Compound; System; Theory; Remark; Log10 of the uptake rate on oxidised TiN over that on SiO2 (150 °C)
TiN(111) with a monolayer of O occupying the next N sites and an H:O ratio of 1:3 in that layer, versus amorphous SiO2 with 4.1 OH per nm²; "initial uptake of tricarbonyl(trimethylenemethane)ruthenium after the inhibitor (dimethylamino)trimethylsilane (100 Pa; a layer with a one-molecule gap in each cell wherever it stays), P_prec = 10 Pa"; transition-state theory on optB88-vdW//r²SCAN+rVV10 (no better than guessing on published processes); "r2SCAN+rVV10 missed its lab check on sticking probabilities; first steps on ideal surfaces, not a film's selectivity; one patch of a glass that a learned potential made; the reference surface relaxed to a lower form; the slab has a lower form; this approach missed its lab check on selectivity; uptake on SiO2 is rough; uptake on oxidised TiN is rough"; 3.1